Computed values

1. gallium and tantalum co-doped Hf0.5Zr0.5O2, antipolar orthorhombic phase (Pbca), at 3.12% and 3.12% of cation sites, respectively, fully relaxed, single Hf15Zr15GaTaO64 SQS: r²SCAN (remark: not checked against measurements) shortest lattice parameter of the pseudocubic cell 5.016 Å, median of the three pseudocubic lattice parameters 5.070 Å, longest pseudocubic axis 5.233 Å
2. Hf0.5Zr0.5O2:Al,Sc (P21/c monoclinic), Al on 3.12% and Sc on 3.12% of cation sites, compensating vacancies on 1.56% of O sites, fully relaxed, single Hf15Zr15AlScO63 SQS: DFT-LDA (remark: not checked against measurements) shortest lattice parameter of the pseudocubic cell 5.069 Å, median of the three pseudocubic lattice parameters 5.142 Å, longest pseudocubic axis 5.216 Å
3. charge-compensated Al-doped tetragonal HfO2 (P42/nmc) with Al on 12.5% of cation sites and vacancies on 3.12% of O sites, fully relaxed, single Hf28Al4O62 SQS: DFT-LDA (remark: not checked against measurements; the tetragonal cell is distorted, and is tetragonal only on average) shortest lattice parameter of the pseudocubic cell 4.986 Å, median of the three pseudocubic lattice parameters 5.009 Å, longest pseudocubic axis 5.108 Å
4. antipolar orthorhombic (Pbca) ZrO2 with Y on 6.25% of the cation sites and compensating vacancies on 1.56% of the O sites, clamped to the polar phase's (111) plane at +1% biaxial strain, in its own lowest orientation, one quasi-random Zr30Y2O63 cell: DFT-LDA (remark: not checked against measurements) shortest lattice parameter of the pseudocubic cell 5.031 Å, median of the three pseudocubic lattice parameters 5.080 Å, longest pseudocubic axis 5.234 Å
5. P21/c monoclinic phase of HfO2 with La dopants on 9.38% of cation sites and P co-dopants on 9.38%, fully relaxed, single Hf26La3P3O64 SQS: DFT-LDA (remark: not checked against measurements) shortest lattice parameter of the pseudocubic cell 5.107 Å, median of the three pseudocubic lattice parameters 5.168 Å, longest pseudocubic axis 5.291 Å
6. charge-compensated Co-doped tetragonal HfO2 (P42/nmc) with Co on 6.25% of cation sites and vacancies on 3.12% of O sites, fully relaxed, single Hf30Co2O62 SQS: GGA-PBEsol (remark: not checked against measurements; the tetragonal cell is distorted, and is tetragonal only on average) shortest lattice parameter of the pseudocubic cell 5.054 Å, median of the three pseudocubic lattice parameters 5.059 Å, longest pseudocubic axis 5.134 Å
7. Si-doped m-Hf0.5Zr0.5O2 (space group P21/c), 3.12 cat.% Si, with uncompensated O vacancies at 3.12% of O sites, fully relaxed, single Zr16Hf15SiO62 SQS: DFT-LDA (remark: not checked against measurements) shortest lattice parameter of the pseudocubic cell 5.068 Å, median of the three pseudocubic lattice parameters 5.160 Å, longest pseudocubic axis 5.213 Å
8. Ti-substituted Hf0.5Zr0.5O2 with the tetragonal P42/nmc structure and an Ti cation fraction of 6.25%, coherent with the (001) plane of the polar phase at -1% biaxial strain, in its own most stable orientation, one SQS supercell (Hf15Zr15Ti2O64): r²SCAN+rVV10 (remark: not checked against measurements) shortest lattice parameter of the pseudocubic cell 4.968 Å, median of the three pseudocubic lattice parameters 5.089 Å, longest pseudocubic axis 5.190 Å
9. La-substituted m-phase Hf0.5Zr0.5O2 (P21/c) with a La cation fraction of 6.25% and a compensating O-vacancy fraction of 1.56%, coherent with the (001) plane of the polar phase at -3% biaxial strain, in its own most stable orientation, one SQS supercell (Hf15Zr15La2O63): GGA-PBEsol (remark: not checked against measurements) shortest lattice parameter of the pseudocubic cell 4.908 Å, median of the three pseudocubic lattice parameters 5.113 Å, longest pseudocubic axis 5.409 Å
10. non-polar orthorhombic Hf0.25Zr0.75O2 (space group Pbcn) doped with 3.12 cat.% Ce, fully relaxed, single Zr24Hf7CeO64 SQS: GGA-PBEsol shortest lattice parameter of the pseudocubic cell 4.991 Å, median of the three pseudocubic lattice parameters 5.199 Å, longest pseudocubic axis 5.670 Å
11. charge-compensated Ba-doped tetragonal ZrO2 (P42/nmc) with Ba on 6.25% of cation sites and vacancies on 3.12% of O sites, coherent with the (001) plane of the polar phase at -2% biaxial strain, in its own most stable orientation, one SQS supercell (Zr30Ba2O62): GGA-PBEsol (remark: not checked against measurements; the tetragonal cell is distorted, and is tetragonal only on average) shortest lattice parameter of the pseudocubic cell 4.948 Å, median of the three pseudocubic lattice parameters 5.193 Å, longest pseudocubic axis 5.259 Å
12. vacancy-compensated Sr-doped Pca2₁ ZrO2, Sr on 3.12% of cation sites and vacancies on 1.56% of O sites, coherent with the (001) plane of the polar phase at +2% biaxial strain, in its own most stable orientation, one SQS supercell (Zr31SrO63): GGA-PBEsol (remark: not checked against measurements) shortest lattice parameter of the pseudocubic cell 4.997 Å, median of the three pseudocubic lattice parameters 5.157 Å, longest pseudocubic axis 5.372 Å
13. Sr-substituted m-phase HfO2 (P21/c) with a Sr cation fraction of 3.12% and a compensating O-vacancy fraction of 1.56%, coherent with the (111) plane of the polar phase at +2% biaxial strain, in its own most stable orientation, one SQS supercell (Hf31SrO63): r²SCAN+rVV10 (remark: not checked against measurements) shortest lattice parameter of the pseudocubic cell 4.945 Å, median of the three pseudocubic lattice parameters 5.115 Å, longest pseudocubic axis 5.308 Å
14. Hf0.5Zr0.5O2 in the monoclinic P21/c structure with 3.12% O-site vacancies, uncompensated, coherent with the (111) plane of the polar phase at +2% biaxial strain, in its own most stable orientation, one SQS supercell (Hf16Zr16O62): r²SCAN (remark: not checked against measurements) shortest lattice parameter of the pseudocubic cell 4.962 Å, median of the three pseudocubic lattice parameters 5.120 Å, longest pseudocubic axis 5.329 Å
15. Er-substituted m-phase HfO2 (P21/c) with an Er cation fraction of 6.25% and a compensating O-vacancy fraction of 1.56%, coherent with the (001) plane of the polar phase at 0% biaxial strain, in its own most stable orientation, one SQS supercell (Hf30Er2O63): DFT-LDA (remark: not checked against measurements) shortest lattice parameter of the pseudocubic cell 4.991 Å, median of the three pseudocubic lattice parameters 5.193 Å, longest pseudocubic axis 5.233 Å
16. antipolar orthorhombic (Pbca) Hf0.5Zr0.5O2 doped with 3.12 cat.% Ba, charge-compensated by oxygen vacancies on 1.56% of the O sites, fully relaxed, single Zr16Hf15BaO63 SQS: r²SCAN+rVV10 (remark: not checked against measurements) shortest lattice parameter of the pseudocubic cell 5.016 Å, median of the three pseudocubic lattice parameters 5.099 Å, longest pseudocubic axis 5.264 Å
17. charge-compensated Sb-doped tetragonal HfO2 (P42/nmc) with Sb on 18.8% of cation sites and vacancies on 4.69% of O sites, fully relaxed, single Hf26Sb6O61 SQS: r²SCAN+rVV10 (remark: not checked against measurements; the tetragonal cell is distorted, and is tetragonal only on average) shortest lattice parameter of the pseudocubic cell 5.111 Å, median of the three pseudocubic lattice parameters 5.119 Å, longest pseudocubic axis 5.210 Å
18. yttrium and niobium co-doped HfO2, antipolar orthorhombic phase (Pbca), at 6.25% and 6.25% of cation sites, respectively, fully relaxed, single Hf28Y2Nb2O64 SQS: r²SCAN (remark: not checked against measurements) shortest lattice parameter of the pseudocubic cell 5.018 Å, median of the three pseudocubic lattice parameters 5.075 Å, longest pseudocubic axis 5.236 Å
19. monoclinic P21/c HfO2, film constrained in plane to the (111) net of the polar phase, biaxially strained by -1%, in its own energetically favored orientation: r²SCAN+rVV10 (remark: not checked against measurements; the monoclinic phase is strongly distorted) shortest lattice parameter of the pseudocubic cell 5.033 Å, median of the three pseudocubic lattice parameters 5.151 Å, longest pseudocubic axis 5.363 Å
20. monoclinic (P21/c) Hf0.5Zr0.5O2 with La on 3.12% of the cation sites, Al on 3.12% of the cation sites and compensating vacancies on 1.56% of the O sites, stress-free, one quasi-random Hf15Zr15LaAlO63 cell: r²SCAN (remark: not checked against measurements) shortest lattice parameter of the pseudocubic cell 5.138 Å, median of the three pseudocubic lattice parameters 5.189 Å, longest pseudocubic axis 5.327 Å
21. Sm-substituted m-phase HfO2 (P21/c) with a Sm cation fraction of 18.8% and a compensating O-vacancy fraction of 4.69%, fully relaxed, single Hf26Sm6O61 SQS: r²SCAN+rVV10 (remark: not checked against measurements) shortest lattice parameter of the pseudocubic cell 5.198 Å, median of the three pseudocubic lattice parameters 5.214 Å, longest pseudocubic axis 5.333 Å
22. Si-substituted ZrO2 with the tetragonal P42/nmc structure and an Si cation fraction of 3.12%, fully relaxed, single Zr31SiO64 SQS: DFT-LDA (remark: not checked against measurements) shortest lattice parameter of the pseudocubic cell 5.031 Å, median of the three pseudocubic lattice parameters 5.031 Å, longest pseudocubic axis 5.078 Å
23. tetragonal (P42/nmc) ZrO2 with La on 12.5% of the cation sites and compensating vacancies on 3.12% of the O sites, with the dopants clustered on neighbouring sites, stress-free, Zr28La4O62 cell: GGA-PBEsol (remark: not checked against measurements; the tetragonal cell is distorted, and is tetragonal only on average; the atoms moved further after the cell was relaxed, which leaves some stress) shortest lattice parameter of the pseudocubic cell 5.139 Å, median of the three pseudocubic lattice parameters 5.150 Å, longest pseudocubic axis 5.211 Å
24. Si-doped antipolar orthorhombic Pbca ZrO2 with 6.25% of the cation sites occupied by Si, coherent with the (111) plane of the polar phase at -1% biaxial strain, in its own most stable orientation, one SQS supercell (Zr30Si2O64): GGA-PBEsol (remark: not checked against measurements) shortest lattice parameter of the pseudocubic cell 5.004 Å, median of the three pseudocubic lattice parameters 5.042 Å, longest pseudocubic axis 5.209 Å